| Compound | Symmetry | Case | Theory | Average nearest-neighbor distance [Å] | Distance between the top and bottom atomic planes of the slab [Å] | Smallest interatomic separation [Å] |
|---|---|---|---|---|---|---|
| Mg2Hf2Pt3 | No. 166 | (10-11) facet, film thickness 7.8 Å | r2SCAN | 2.612 | 6.694 | 2.561 |